Computed values

Task: estimate the PBEsol result for trigonal Cd₆S₅Se (space group P3m1).
Answer: mean atomic volume 25.4 Å^3/atom